Simulation summary

According to RPBE ΔSCF on r2SCAN+rVV10 geometries, a surface Co atom (bonded to H and 9 Co, and to Si of the adsorbate; 0.1 Å above the adsorbate-free surface's top heavy atom) beside reacted SiHMe3 (split into C3H9Si (on Co) and H (on Co)) on clean Co(0001) (1.19 nm⁻² coverage) (remark: its lab check passed, but had no case like this; other products may be lower; about the mean of a spin-split line) has a core-level Co 2p3/2 binding-energy shift (relative to the substrate's own line) of -0.17 eV.